Calculated properties

Q: What does r2SCAN meta-GGA give for La2Sc3 in No. 166?
A: The magnetic moment is 0.0 Bohr magnetons per atom.

Q: What does r2SCAN meta-GGA give for Ba5Ca3 in No. 123?
A: The magnetic moment is 0.0 Bohr magnetons per atom.